Computed values

r2SCAN+U run on Ca2 Co1 Np1 O6 (space group P2_1/c, no. 14) finished: electron density of states mass = 6.1 m_e, effective density of conduction states at 300 K = 3.8e+20 per cm³, distance to the next conduction band of its spin = 0.00 eV, distance to the conduction bottom of the other spin = 0.10 eV, hole mass = 23 m_e, hole density of states mass = 18 m_e
r2SCAN+rVV10 run on C3H13CaO11P (space group P2_1, no. 4) finished: electron density of states mass = 1.7 m_e, effective density of conduction states at 300 K = 5.5e+19 per cm³, distance to the next conduction band = 0.11 eV, hole mass = 2.7 m_e, hole density of states mass = 4.1 m_e, effective density of valence states at 300 K = 2.1e+20 per cm³